## InNi₆Zn [P4/mmm]
r2SCAN results
mean atoms-in-molecules (AIM) basin volume for Ni: 11.7 Å^3
mean atoms-in-molecules (AIM) basin volume for Zn: 10.7 Å^3
mean atoms-in-molecules (AIM) basin volume for In: 13.8 Å^3

## MnNb₃S₆ [P6₃22]
HSE06 results
calculated band gap Eg: 0.00 eV
lab value: band gap = 0 eV (metallic, no gap)

## GaMnTi [P6₃/mmc]
r2SCAN results
saturation magnetisation μ_0M_s: 0.54 T
spin polarization P at the Fermi energy: 5 %

## La₂Pd₆Zn [P3̄m1]
r2SCAN results
maximum ρλ over the transport axes: 33.1 ×10⁻¹⁶ Ω m²

## Ni₃Zn [Pmmn]
r2SCAN results
dNN(Ni–Ni): 2.46 Å
dNN(Ni–Zn): 2.48 Å

## Bi₂FeHf₄ [I4/mcm]
r2SCAN results
dNN(Fe–Fe): 2.60 Å
dNN(Hf–Fe): 2.68 Å
dNN(Hf–Bi): 3.04 Å

## Cr₆Ge₆Sr [Amm2]
r2SCAN results
zz component of the Sr electric-field-gradient tensor in its principal axis system: -0.47 ×10²¹ V/m²
EFG asymmetry parameter η at the Sr site: 0.10
modulus of the strontium nuclear quadrupole coupling e²Qq/h: 3.46 MHz
highest ν_NQR(Sr): 0.577 MHz

## AmF₅Ra [C2/c]
r2SCAN shifted to the HSE06 gap results
direct absorption edge (α = 1 μm⁻¹): 3.84 eV
calculated offset of the absorption onset above the band gap: 0.04 eV
direct absorption edge (α = 10 μm⁻¹): 7.58 eV
absorption coefficient at 589 nm from direct transitions: 0.00 per μm
maximum theoretical PV efficiency for a 0.5-micrometer-thick absorber (direct absorption only): 0.1 %

## AcB₂O₆Rh [R3̄]
HSE06 results
calculated band gap Eg: 3.80 eV

## Sc5Co4Rh [P4/mmm]
r2SCAN results
d ln M/d ln V: 2.01
modulus of hydrostatic compression: 109 GPa

## Sn2P2O7 [P-1]
r2SCAN+rVV10 results
number of electrons in occupied 2p states per O atom: 5.0
occupied O 2p band centre relative to the VBM: -4.25 eV

## K2PuHfTe4 [P2/m]
r2SCAN+rVV10 results
transport spin polarisation: 96 %

## Ca2Pd5Zn2Bi [P4/mbm]
r2SCAN results
number of electrons in occupied 6p states per Bi atom: 3.7
DOS-weighted average of E − EF over occupied Bi 6p states: -3.36 eV

## GaLiO₄Sn [Imma]
r2SCAN results
density of states effective mass for electrons: 0.35 mₑ
effective density of states for electrons at room temperature: 5.1e+18 per cm³
energy offset of the second conduction band from the first: 2.78 eV
hole eff. mass: 1.9 mₑ
valence-band density-of-states effective mass: 7.5 mₑ
effective valence band density of states (300 K): 5.1e+20 per cm³

## AsNiTe [P2₁/c]
r2SCAN results
σ_abs/V for a small spherical nanoparticle in water at λ = 400–700 nm: 12 μm²/μm³
σ_abs/V for a small spherical nanoparticle in water at λ = 700–1350 nm: 5.2 μm²/μm³

## ordered Mg₁.₅Zn₀.₅Rh [Cmmm]
r2SCAN results
optical reflectivity R at 450 nm: 51 %
optical reflectivity R at 550 nm: 58 %
optical reflectivity R at 633 nm: 65 %
optical reflectivity R at 650 nm: 66 %

## La₈O₈Po₃Se [P4/mmm]
r2SCAN results
mean atoms-in-molecules (AIM) basin volume for La: 20.6 Å^3
mean atoms-in-molecules (AIM) basin volume for Po: 45.7 Å^3
mean atoms-in-molecules (AIM) basin volume for O: 13.9 Å^3
mean atoms-in-molecules (AIM) basin volume for Se: 38.4 Å^3

## Ba₂CuPt₄Sb₃ [P4̄m2]
r2SCAN results
ε2^inter(0.5 eV): 36
ε2^inter(0.75 eV): 23
ε2^inter(1 eV): 16
ε2^inter(1.25 eV): 14
ε2^inter(1.5 eV): 16
ε2^inter(2 eV): 13

## InAl2Sb3 [Cc]
r2SCAN+rVV10 results
formation energy: -0.23 eV atom⁻¹

## As₂Ba₂Si [P2₁/c]
r2SCAN+rVV10 results
formation energy: -1.13 eV atom⁻¹

## antiperovskite Mn3IrN [Pm-3m]
r2SCAN results
formation energy: -0.51 eV atom⁻¹

## Mg2Pd3In5 [Cmc21]
r2SCAN results
number of electrons in occupied 4d states per Pd atom: 9.4
DOS-weighted average of E − EF over occupied Pd 4d states: -3.42 eV
number of electrons in occupied 5s states per In atom: 1.2
DOS-weighted average of E − EF over occupied In 5s states: -5.78 eV
number of electrons in occupied 5p states per In atom: 2.2
DOS-weighted average of E − EF over occupied In 5p states: -3.25 eV

## Cu₂SnTi [P4/mmm]
r2SCAN results
real dielectric function ε1(633 nm): 0.42
dielectric loss factor ε″ at 633 nm wavelength: 14

## CeUBr2Cl4 [Pm]
r2SCAN+U results
density of states effective mass for electrons: 39 mₑ
effective density of states for electrons at room temperature: 6.2e+21 per cm³
separation between the lowest conduction band and the next one of the same spin: 0.02 eV
valence-band density-of-states effective mass: 24 mₑ
effective valence band density of states (300 K): 2.9e+21 per cm³
energy separation to the next valence band of the same spin: 0.07 eV

## Ga₄Pt₃Y₂Zn [P4̄m2]
r2SCAN results
dNN(Pt–Ga): 2.44 Å
dNN(Zn–Ga): 2.53 Å
dNN(Y–Pt): 3.16 Å

## Br₂ErGeHo [P3m1]
HSE06 results
remark: 4f levels left out
calculated band gap Eg: 0.42 eV

## LaGd2Mg3Ir3 [Amm2]
r2SCAN results
dNN(Mg–Ir): 2.67 Å
dNN(Gd–Ir): 2.98 Å
dNN(La–Ir): 3.04 Å

## adamantane (C₁₀H₁₆) [P4̄2₁c]
r2SCAN+rVV10 results
formation energy: -0.15 eV atom⁻¹

## CuO₆RuSr₂ [I4/m]
r2SCAN+U results
ε2^inter(0.5 eV): 3.4
ε2^inter(0.75 eV): 1.4
ε2^inter(1 eV): 0.97
ε2^inter(1.25 eV): 3.1
ε2^inter(1.5 eV): 5.0
ε2^inter(2 eV): 5.8

## AgAsF6 [Fm-3m]
r2SCAN results
energy above the convex hull: 25 meV/atom
cohesive energy (E_coh): 3.43 eV atom⁻¹
ρ_calc: 3.40 g/cc

## S₄ScTl₅ [C2/m]
r2SCAN results
Eg (r2SCAN, no SOC): 0.58 eV

## AgP₂S₆Sc [P3̄1c]
r2SCAN+rVV10 results
pressure derivative of the band gap: -61.6 meV/GPa
calculated bandgap volume deformation potential αV: 1.54 eV
calculated hydrostatic deformation potential of the lowest direct gap (dE/d ln V): 1.21 eV
modulus of hydrostatic compression: 25.1 GPa